DFT results

## InGaZnO₄ with an amorphous structure, O atom (bonded to 1 In, 1 Ga and 2 Zn; 2.92 Å from the defect) at an O vacancy holding one H (charge +1; as H on metal; the missing O was bonded to 2 Ga and 2 Zn; nearest metals Zn at 1.7 Å, Ga at 1.7 Å, Ga at 2.3 Å, Zn at 2.6 Å and Zn at 3.6 Å)
HSE06 on r2SCAN geometries results
remark: such values missed their lab check; a learned potential made the glass
¹⁷O quadrupole coupling constant (C_Q): 3.29 MHz